Computed values

Formula  Space group  Method  Remark  Density of states within about 0.4 eV of the Fermi energy [states/eV per atom]
trigonal ordered Zr0.75Ti0.25Se0.25Te1.75  P3m1, #156  r2SCAN+rVV10  doubtful: the k-mesh, or the interpolation on it, may be too coarse  0.370